compound  symmetry  method  density [g/cc]  average nearest-neighbor distance [Å]  unit cell dimension a [Å]  lattice parameter c [Å]
Hf3TiAl2C2  P-6m2  r²SCAN  8.650  2.398  3.215  28.36